F on O's site next to a vacancy of O in wurtzite ZnO (P63mc) (charge +1) was studied in DFT-r2SCAN, where its QTAIM charge of a single O atom 4.0 Å away from the defect centre equals -1.27 e, its mean Bader charge on 2 O atoms at 4.2 Å from the defect centre equals -1.27 e and its QTAIM charge of a single O atom 4.6 Å away from the defect centre equals -1.26 e.

An O atom (in C2H5O2; bonded to C, and to Si of the surface) of reacted acetic acid (turned into C2H5O2 (with H from the slab, on Si)) on Si(110) slab with every first-layer Si singly terminated by H (coverage 0.80 per nm²) was studied in r2SCAN on r2SCAN+rVV10 geometries (remark: other products may be lower), where its Q_Bader of O (ground state) equals -1.39 e, its final-state partial charge on O from Bader analysis, including the charge of the core hole equals -0.82 e and its increase in the adsorbate's Bader electron population with the core hole (an overestimate of the charge transfer) equals 0.21.

Within DFT-r2SCAN, interstitial O at the coherent twin boundary on (112) in Nb (Im-3m) (after sliding sideways from the ideal structure) is found to have a QTAIM charge of O at the energetically most favorable site in the fault of -1.37 e, a dNN(O), lowest-energy fault site of 2.006 Å, a net atomic charge of O from Bader analysis, far from the fault of -1.38 e, a nearest-neighbor distance of O far from the fault of 2.021 Å and a relaxation volume Ω_rel in the bulk-like region distant from the fault of 7.7 Å^3.

Within DFT-r2SCAN, a defect pair of carbon on the nitrogen site and oxygen in an interstitial position in β-Si3N4 (P6_3/m) (charge +1, on the N site with 3 Si at 1.73 Å, atom: O with 1 C at 1.24 Å and 1 Si at 1.62 Å, part of the defect) is found to have a QTAIM atomic charge of O in the ground state of -1.41 e.

Within DFT-r2SCAN, tin on the magnesium site in MgO (Fm-3m) (charge 0, atom: O with 5 Mg at 1.97 to 2.15 Å and 1 Sn at 2.31 Å, 2.3 Å from the defect) is found to have a QTAIM atomic charge of O in the ground state of -1.61 e and a defect-induced change in the Bader charge on oxygen of 0.06 e.

Within r2SCAN on r2SCAN+rVV10 geometries, a surface O atom (bonded to 2 Ir; level with the surface's top heavy atom; one of 6 alike) of bare, unpassivated (110) IrO2 (remark: the thin slab distorts) is found to have a Q_Bader of O (ground state) of -0.77 e and a final-state partial charge on O from Bader analysis, including the charge of the core hole of -0.61 e.

A surface O atom (bonded to Si, and to Si of the adsorbate; 0.4 Å below the adsorbate-free surface's top heavy atom) beside the adsorbed product of the step O-SiPh(OMe)2* + H2O → O-SiPh(OH)(OMe)* + MeOH (earlier: SiPh(OMe)3 binds at O-H and loses OMe as MeOH) on OH-terminated α-cristobalite SiO2(101) bearing 4.9 single Si–OH groups per square nanometer (coverage 0.61 per nm²) was studied in r2SCAN on r2SCAN+rVV10 geometries (remark: the product may have lower forms), where its Q_Bader of O (ground state) equals -1.63 e and its final-state partial charge on O from Bader analysis, including the charge of the core hole equals -0.91 e.

Within DFT-r2SCAN, a defect pair of silicon on the gallium site and an oxygen self-interstitial in beta-Ga2O3 (charge -1, on the Ga site with 4 O at 1.84 to 1.87 Å, atom: O with 1 Si at 1.70 Å, 2 Ga at 1.90 to 2.02 Å and 1 O at 2.22 Å, part of the defect) is found to have a QTAIM atomic charge of O in the ground state of -1.45 e.